At the r2SCAN on r2SCAN+rVV10 geometries level, osmium-doped 2H-WSe₂ (P63/mmc) at a doping level of 6.7×10²⁰ atoms/cm³ (4.17% W-site substitution) (bulk layered crystal, periodic array of neutral dopants, at the undoped r2SCAN+rVV10 lattice, site symmetry mm2, no spin-orbit coupling) (remark: not checked against measurements) shows a doping-induced shift of the lowest sublevel of the split valence band edge of -0.087 eV, a share of the valence-band-edge spectral weight in the lowest split level of 86 %, a ΔE on doping of the 2nd-lowest split VBM level of 0.309 eV and a spectral weight of the second-lowest sublevel of the split valence band edge of 10 %. At the LAK on r2SCAN geometries level, F-43m AlSb containing 5.4×10²⁰ cm⁻³ of O_Sb defects (3.12% of Sb sites) (periodic array of neutral dopants, at the undoped r2SCAN+rVV10 lattice, site symmetry 3m, no spin-orbit coupling) (remark: not checked against measurements) shows an energy shift on doping of the lowest component of the split valence band maximum in the majority-spin channel of -0.121 eV, a spectral weight (SW) of the lowest-energy majority-spin level arising from VBM splitting of 16 %, a doping-induced shift of the second-lowest level of the split valence band edge (majority spin) of -0.043 eV, a spectral weight of the next-to-lowest majority-spin level formed by the splitting of the top of the valence band of 58 %, a doping shift of level 3 (counted upward in energy) of the split VBM, majority spin of 0.114 eV and a percentage spectral weight of the third-lowest split VBM level, majority-spin channel of 14 %. At the r2SCAN meta-GGA level, AlAs:Si (F-43m, [Si] = 1.4×10²¹ cm⁻³, 6.25% of the As sublattice) (periodic array of neutral dopants, at the undoped r2SCAN lattice, no spin-orbit coupling) (remark: not checked against measurements) shows a doping-induced shift of the lowest sublevel of the split valence band edge of -0.501 eV, a share of the valence-band-edge spectral weight in the lowest split level of 14 %, a ΔE on doping of the 2nd-lowest split VBM level of 0.247 eV and a spectral weight of the second-lowest sublevel of the split valence band edge of 85 %. At the LAK on r2SCAN geometries level, ZnTe:Sb (F-43m, [Sb] = 1.1×10²¹ cm⁻³, 6.25% of the Te sublattice) (periodic array of neutral dopants, at the undoped r2SCAN+rVV10 lattice, no spin-orbit coupling) (remark: not checked against measurements) shows a doping-induced shift of the lowest sublevel of the split valence band edge of -0.556 eV, a share of the valence-band-edge spectral weight in the lowest split level of 13 %, a ΔE on doping of the 2nd-lowest split VBM level of 0.254 eV and a spectral weight of the second-lowest sublevel of the split valence band edge of 86 %. According to HSE06 on r2SCAN geometries, Mg-doped Ge (Fd-3m, 6.8×10²⁰ cm⁻³, 1.56 at.% substitutional Mg) (periodic array of neutral dopants, at the undoped r2SCAN lattice, no spin-orbit coupling, conduction band edge taken at L) (remark: not checked against measurements) has a doping-induced shift of the lowest sublevel of the split valence band edge of -0.687 eV, a share of the valence-band-edge spectral weight in the lowest split level of 14 %, a ΔE on doping of the 2nd-lowest split VBM level of 0.256 eV and a spectral weight of the second-lowest sublevel of the split valence band edge of 84 %. At the LAK on r2SCAN geometries level, the R3m phase of InGaZnO₄ with niobium impurities occupying 4% of the gallium lattice sites (4.9×10²⁰ per cm³) (crystal with Ga and Zn in separate layers, periodic array of neutral dopants, at the undoped r2SCAN lattice, site symmetry m, no spin-orbit coupling) (remark: not checked against measurements) shows a doping-induced shift of the lowest sublevel of the split valence band edge of -0.433 eV, a share of the valence-band-edge spectral weight in the lowest split level of 7 %, a ΔE on doping of the 2nd-lowest split VBM level of -0.004 eV and a spectral weight of the second-lowest sublevel of the split valence band edge of 89 %. According to r2SCAN meta-GGA, 3C-SiC (F-43m) with Be on 3.12% of the Si sites (1.5×10²¹ cm⁻³) (periodic array of neutral dopants, at the undoped r2SCAN lattice, site symmetry 3m, no spin-orbit coupling) (remark: not checked against measurements; another form is close in energy, and other methods may prefer it; its carriers are neither clearly free nor bound; the valence band edge is ill-defined) has a dopant-induced shift ΔE of the lowest-lying sublevel of the minority-spin valence-band edge of -0.527 eV, a spectral weight of the lowest VBM-derived level (minority spin) of 7 %, a dopant-induced shift ΔE of the second-lowest sublevel of the minority-spin valence-band edge of -0.195 eV, a host VBM character of the second-lowest VBM-derived minority-spin level of 22 %, a doping-induced shift of the third-lowest level in the VB-edge splitting, minority-spin channel of 0.170 eV and a minority-spin VB-edge spectral weight in the third-lowest split level of 59 %.